Tl2Zn3TcF12 (R-3m) by r²SCAN → electrons per atom (filled shells, Tl 6s) 1.9, band centre from the valence band top (filled shells, Tl 6s) -2.96 eV, electrons per atom (filled shells, Tl 6p) 0.4, band centre from the valence band top (filled shells, Tl 6p) -3.32 eV, electrons per atom (filled shells, Zn 3d) 9.9, band centre from the valence band top (filled shells, Zn 3d) -3.54 eV